Simulation summary

Task: estimate the hybrid DFT (HSE06) result for an O vacancy (charge +1; the missing O was bonded to 2 Ga and 2 Zn; nearest metals Ga at 1.7 Å, Ga at 1.9 Å, Zn at 2.5 Å, Zn at 3.3 Å and Zn at 3.7 Å) in amorphous InGaZnO4 with a low mass density of 5.24 g cm⁻³ (remark: not checked against measurements; a learned potential made the glass).
Answer: E(q) − [E(q+1) + E(q−1)]/2 (positive means charge state q is never stable) 1.35 eV

Task: estimate the DFT (PBEsol) result for S diffusion in bulk fcc Rh (remark: the same calculation in r2SCAN missed its lab check).
Answer: E_m(S_Rh–V_Rh) 1.11 eV and migration barrier of the S interstitial or interstitialcy 1.97 eV

Q: What does transition-state theory on HSE06-D3(BJ)//r2SCAN+rVV10 give for the reaction Mo(CO)6 → MoC6O6(NH2)* (in which the surface's Si-N bond parts, with what it took from the surface in brackets) at a full inhibitor layer of hexafluoroacetylacetone (enol) (bound by Hhfac + NH2* → C5HO2F6* + NH3; 1.7 per nm²) on amorphous Si3N4 with 4.3×10¹⁴ cm⁻² NH2 and 4.3×10¹⁴ cm⁻² NH (1.16 nm² cell, gas at 10 Pa) (remark: not checked against measurements; its edge-sharing tetrahedra may be unusually reactive; one patch of a glass that a learned potential made; the slab has a lower form; with estimated vibrations)?
A: The log10 of the surface reaction rate constant relative to the adsorbed state, k in s⁻¹, T = 250 °C is -3.8.

Task: estimate the r2SCAN with spin–orbit coupling result for Sc3As2 [Pnma, no. 62] (r2SCAN structure, axes b < a < c).
Answer: specific Sharvin conductance, (001) plane 0.152 ×10¹⁵ S/m², specific Sharvin conductance, (100) plane 0.129 ×10¹⁵ S/m², specific Sharvin conductance, (010) plane 0.345 ×10¹⁵ S/m², specific Sharvin conductance, (110) plane 0.310 ×10¹⁵ S/m², specific Sharvin conductance, (101) plane 0.141 ×10¹⁵ S/m² and specific Sharvin conductance, (011) plane 0.337 ×10¹⁵ S/m²

Q: What does hybrid DFT (HSE06) give for an H interstitial defect near the Al2O3–GaN(0001) interface (5.1 Å into the GaN from interface 2, the N face, (000-1), of GaN against Al2O3, bonded to 1 N at charge +1, bonded to 3 Ga at charge -1) (remark: one site in one model; this method missed its lab check; includes rebonding)?
A: The mass-weighted structural difference between the equilibrium geometries in charge states +1 and -1 is 9.5 amu^½ Å.

Q: What does r2SCAN ΔSCF on HSE06 geometries give for the mean line of the regular O atoms inside the amorphous Al2O3 in a stack of all-amorphous Al2O3-on-InGaZn4O7 stack (remark: one small model of the interface; includes this model's interface dipole)?
A: The O 1s core-level binding energy referenced to the a-InGaZn4O7 VBM (calibrated against one experimental line) is 529.31 eV.

Task: estimate the transition-state theory on rev-vdW-DF2//r2SCAN+rVV10 result for imidazole adsorbed on bare TiN(100) (1.16 nm² cell) (remark: not checked against measurements; its electronic state is in doubt).
Answer: activation energy of non-dissociative desorption at 250 °C (Arrhenius) 0.91 eV, base-10 logarithm of the rate constant for desorption of the intact molecule in s⁻¹ at 150 °C 5.8, base-10 logarithm of the rate constant for desorption of the intact molecule in s⁻¹ at 250 °C 7.9, base-10 logarithm of the rate constant for desorption of the intact molecule in s⁻¹ at 350 °C 9.3 and base-10 logarithm of the rate constant for desorption of the intact molecule in s⁻¹ at 450 °C 10.3

Q: What does r2SCAN+rVV10 with HSE06 band edges give for the point defect Mg_Mo in molybdenite (MoS2) [P6_3/mmc, no. 194]?
A: The (0/1-) acceptor level above the valence band is 0.34 eV, the (0/1-) acceptor level below the conduction band is 1.14 eV, the (1-/2-) double acceptor level above the valence band is 0.92 eV and the (1-/2-) double acceptor level below the conduction band is 0.56 eV.

Q: What does DFT (PBEsol) give for the point defect P_i in Au [Fm-3m, no. 225] (remark: not checked against measurements; may not be converged with the cell's size)?
A: The relative formation energy of P (most stable site = 0) is 1.04 eV.

Q: What does PBEsol on r2SCAN geometries give for Cu substituting for Mo in amorphous Mo2C (mean over sites) (remark: not checked against measurements; a learned potential made the glass; sites were chosen for an easy hop of the host's atom)?
A: The E_b(solute–V_Mo), neighbouring pair, positive for attraction is 0.22 eV.

Q: What does RPBE//r2SCAN+rVV10 give for the reaction Ti(hfac)* + Hhfac(g) → Ti(hfac)2* + H* (on O) at a top Ti atom (originally bonded to 5 O) on bare rutile-phase TiO2(110) slab (1.15 nm² cell) (remark: not checked against measurements; a state may be metastable; sensitive to the slab's thickness)?
A: The ligand uptake energy (negative = exothermic) is 1.12 eV.

Q: What does r2SCAN on HSE06 geometries give for the point defect Va_Ge in zinc-blende SiGe (an ordered alloy, charge -3, spin 1/2, about C2v symmetry, nucleus: Si with 4 Ge at 2.40 to 2.43 Å, 4.32 Å from the atom with the most spin, mean of 4 alike) (remark: a lower, rearranged state exists; the state is in doubt; the isotropic part lacks core polarization)?
A: The isotropic hyperfine constant a(²⁹Si) is -15.3 MHz and the axial component b of the ²⁹Si hyperfine tensor (A∥ = a + 2b) is -2.23 MHz.

Q: What does DD-r2SCAN give for the point defect Ga_N in wurtzite GaN [P6_3mc, no. 186] (net spin 0 μB at charge +4 and 1 μB at charge +3) (remark: one charge is never the lowest (negative U))?
A: The generalised configuration coordinate offset ΔQ between the +4 and +3 charge states is 2.66 amu^½ Å and the maximum atomic displacement between charge states +4 and +3 is 0.18 Å.

Q: What does one-shot HSE06 on r2SCAN+rVV10 orbitals and geometries give for an isolated slab with 6 metal-atom layers built from bulk P21/c Hf0.5Zr0.5O2 in the (010) orientation (Hf and Zr in alternate planes, with 1 × (3 O replaced by 2 N) on each face per 27 Å² cell) (remark: not checked against measurements)?
A: The surface energy σ (mean of both faces, relative to the crystal and free NH3 and H2O at 0 K) is 4.70 J/m2, the relative energy (references: monoclinic P21/c bulk, free NH3 and free H2O, 0 K) is 1299.0 meV per cation, the reaction energy per 3 O replaced by 2 N in the bare film, consuming NH3 and releasing H2O (negative if favorable) is 5.547 eV and the ionisation potential shift relative to the clean slab (measured from the bulk valence band maximum, averaged over the two faces) is -1.00 eV.

Q: What does rev-vdW-DF2//r2SCAN+rVV10 give for the reaction SiHCl3(g) → SiCl3* + H* (dissociative adsorption) at neighbouring atoms of two dimers in one row (bare Si and bare Si) on clean Si(001)-(2×1) (2.36 nm² cell) (remark: r2SCAN+rVV10 missed its lab check on barriers; the path was followed in a higher electronic state)?
A: The transition-state energy relative to the adsorbed state is 0.23 eV, the apparent activation energy (TS relative to the separated reactants) is -0.17 eV, the barrier for the reverse reaction is 1.85 eV and the ΔE‡_overall, largest rise from any state to a subsequent one is 0.23 eV.

Q: What does optB88-vdW//rev-vdW-DF2 give for the elementary step BH2Cl* + * → BH2* + Cl* on Cu(111) (remark: not checked against measurements)?
A: The reaction energy with each species adsorbed separately is 0.09 eV.

Task: estimate the r2SCAN with spin–orbit coupling + Boltzmann transport with a constant mean free path result for CrB-type PtHf (r2SCAN structure, axes a < c < b) (remark: the same calculation in r2SCAN missed its lab check; the lattice has imaginary phonons at 295 K in one or more functionals).
Answer: low-field Hall coefficient R_0 for H ∥ a at T = 295 K -3.13 ×10⁻¹⁰ m³/C, ordinary low-field Hall coefficient R_H for B ∥ b at 295 K (negative for electrons) -0.352 ×10⁻¹⁰ m³/C, 295 K low-field ordinary Hall coefficient (B along c, electrons negative, holes positive) 1.06 ×10⁻¹⁰ m³/C and direction-averaged initial slope dρ_H/dB of the ordinary Hall resistivity at 295 K (negative if electron-like) -0.806 ×10⁻¹⁰ m³/C

Q: What does r2SCAN + Boltzmann transport with electron-phonon scattering give for Rh3Li [Imm2, no. 44] (axes a < c < b) (remark: this method missed its lab check)?
A: The a-axis phonon-limited resistivity at 295 K is 7.51 uOhm cm, the phonon-limited electrical resistivity along b at 295 K is 18.5 uOhm cm, the c-axis phonon-limited resistivity at 295 K is 12.0 uOhm cm, the electron-phonon resistivity ρ_e-ph at 295 K (inverse of the orientationally averaged conductivity) is 11.1 uOhm cm and the phonon-limited electron mean free path at 295 K, calculated as ρλ divided by the phonon-limited resistivity is 5.75 nm.

Task: estimate the ωB97M-V//ωB97X-D3(BJ) result for the gas-phase dissociation InMe(SiMe3)⁻ → InMe + SiMe3⁻ (remark: not checked against measurements).
Answer: dissociation energy D_0 1.52 eV

Task: estimate the ωB97X-D3(BJ) result for the gas-phase reaction Ru(cyclo[CHCHCHCHN])(EtCp) + Si(NH2)4 → Ru(EtCp)(NH2) + Si(NH2)3(cyclo[NCHCHCHCH]) (second reactant: a molecular model of an amino group; surface modeled: silicon nitride).
Answer: d(Ru–N) of the new bond in the first product 1.91 Å, Mayer bond order of the first product's new ruthenium–nitrogen bond 0.88, Hirshfeld charge q(Ru) in the first product 0.33 e, interatomic distance R(Si-N) of the newly created bond in the second product 1.76 Å, BO_Mayer(Si–N) of the new bond in product 2 0.95 and Hirshfeld atomic charge of Si in the second reaction product 0.50 e

Task: estimate the one-shot HSE06 on r2SCAN+rVV10 orbitals and geometries result for an isolated slab with 8 metal-atom layers built from bulk P21/c HfO2 in the (110) orientation (bare) (remark: not checked against measurements).
Answer: surface energy σ (mean of both faces) 1.52 J/m2 and ΔE vs. bulk monoclinic (P21/c) 447.9 meV per cation

Task: estimate the DFT (r2SCAN) result for O on Se's site in 2H-WSe2 [P63/mmc] (2H polytype, at the measured lattice, charge 0, C3v symmetry, local vibrational mode: the 2nd highest of 3, 2-fold degenerate).
Answer: harmonic wavenumber shift Δν on substituting ¹⁸O for ¹⁶O at the defect's oxygen site -26.6 1/cm

Task: estimate the transition-state theory on rev-vdW-DF2//r2SCAN+rVV10 result for the reaction C3H9Si* + H2O → C3H10OSi + H* at a full inhibitor layer of (dimethylamino)trimethylsilane (bound by SiMe3(NMe2) + H* → SiC3H9* + C2H7N; 0.7 per nm²) on methylated amorphous SiO2 (a model of SiOCH), with 2.8 Si-CH3 and 1.4 OH per nm² (1.45 nm² cell, gas at 10 Pa) (remark: r2SCAN+rVV10 missed its lab check on layers' densities and losses; one patch of a glass that a learned potential made; the slab may have a lower form).
Answer: activation energy for reaction out of the adsorbed state from the Arrhenius equation at 250 °C 1.31 eV, log10 of the surface reaction rate constant relative to the adsorbed state, k in s⁻¹, T = 250 °C -2.9, lg(k_rev/s⁻¹), T = 250 °C -2.7, Arrhenius-form activation energy for release of the gaseous product from the surface at 250 °C 0.77 eV, lg(k_des/s⁻¹) for gaseous product desorption, T = 250 °C 10.2 and log10 of the reactive sticking coefficient at 250 °C -15.6

Q: What does harmonic transition-state theory on rev-vdW-DF2 give for the reaction HCl* → Cl* + H* on Sc/Si-terminated ScSi(010) (axes c < a < b) (remark: this method missed its lab check on barriers; the program warned about an electronic state; probably too high; no saddle, as the path falls straight to the products; a reactant or product has no intact minimum)?
A: The log10(k_rev/s⁻¹) at 300 °C, per site at unit coverages is -6.8.

Q: What does PBEsol on rescaled r2SCAN geometries give for a free-standing 0.82 nm diameter [001] nanowire of TiSi [Pnma, no. 62] (18 atoms per repeat, as Ti9Si9, 300 K, current along the wire) (remark: not checked against measurements; very sensitive to the Fermi level)?
A: The ballistic electrical conductance for a chemical potential shift of -0.2 eV is 2.48 G₀, the ballistic electrical conductance for a chemical potential shift of -0.1 eV is 3.04 G₀, the ballistic electrical conductance for a chemical potential shift of +0.1 eV is 2.60 G₀ and the ballistic electrical conductance for a chemical potential shift of +0.2 eV is 3.90 G₀.

Q: What does LAK on r2SCAN geometries give for an O atom (neighbours In at 2.06 Å (which has 5 O), In at 2.09 Å (5 O), In at 2.13 Å (6 O); 2.43 Å from the defect) at an O vacancy (charge +1; the missing O was bonded to 4 In; nearest metals In at 1.9 Å, In at 2.2 Å, In at 2.3 Å, In at 2.6 Å and In at 3.6 Å) in non-crystalline In2O3 (remark: not checked against measurements; a learned potential made the glass; it may ionize in a larger cell; this form is never the stable one in HSE06)?
A: The Fermi contact coupling A_iso of ¹⁷O is -39.8 MHz, the ¹⁷O hyperfine coupling A_xx (smallest-magnitude principal value) is -33.7 MHz, the principal ¹⁷O HFCC (middle in magnitude) is -34.1 MHz and the largest-magnitude ¹⁷O A-tensor principal component is -51.7 MHz.

Task: estimate the scalar-relativistic PBE0 result for the Fe + Nb system (two neutral atoms in free space) (lowest electronic state found, relative to the separate atoms) (remark: not checked against measurements).
Answer: E_int at R = 0.25 Å 10824.0 eV, E_int at R = 0.3 Å 7071.4 eV, E_int at R = 0.35 Å 4708.8 eV, E_int at R = 0.4 Å 3279.0 eV, E_int at R = 0.45 Å 2347.5 eV and E_int at R = 0.5 Å 1712.4 eV

Task: estimate the DFT (r2SCAN) result for wurtzite Al0.75Sc0.25N alloyed with Lu at 12.5% of the cation sites (stress-free, one quasi-random Al30Sc12Lu6N48 cell, lowest unconstrained path found for polarization reversal in 48 formula units) (remark: not checked against measurements).
Answer: switching barrier E_b 59.0 meV per formula unit

Q: What does transition-state theory on optB88-vdW//r2SCAN+rVV10 give for the reaction [CH3S]* + Ru(EtCp)2 → EtCp* + [CH3S]Ru(EtCp) (Ru(EtCp)2 = bis(ethylcyclopentadienyl)ruthenium) at a full inhibitor layer of methanethiol (bound by MeSH → CH3S* + ½ H2; 6.3 per nm²) on bare Ru(0001) (1.57 nm² cell, gas at 10 Pa) (remark: not checked against measurements; from a constrained structure, not a true saddle; with estimated vibrations)?
A: The log10 of the surface reaction rate constant relative to the adsorbed state, k in s⁻¹, T = 250 °C is -27.3.

Q: What does DFT (r2SCAN) give for wurtzite AlN co-doped with Zn (16.7% of cation sites) and Ge (16.7% of cation sites) (stress-free, one quasi-random Al32Zn8Ge8N48 cell)?
A: The stiffened longitudinal acoustic velocity along c is 9.61 km/s.

Q: What does RPBE ΔSCF on r2SCAN+rVV10 geometries give for a surface Co atom (bonded to 9 Co, and to O of the adsorbate; 0.2 Å above the adsorbate-free surface's top heavy atom) beside intact adsorbed HCOOH on Co(0001) (clean surface) (coverage 1.19 per nm²) (remark: its calibration, in a metal, may not carry over; about the mean of a spin-split line)?
A: The Co 2p3/2 core-level binding energy relative to E_F (calibrated against one experimental peak) is 778.16 eV.

Task: estimate the HISS + transition-state theory with r2SCAN prefactors result for O-site vacancy in amorphous quaternary In–Ga–Zn–O, In:Ga:Zn = 2:3:1 (174-atom sample no. 2) (remark: a learned potential made the glass; not checked against measurements; the highest saddle's energy is only estimated; corrected for the glass's own relaxation).
Answer: activation energy of the defect diffusion coefficient, charge +2, 100–400 °C 2.23 eV and lg(D_0 / cm² s⁻¹), charge state +2, Arrhenius fit over 100–400 °C -1.1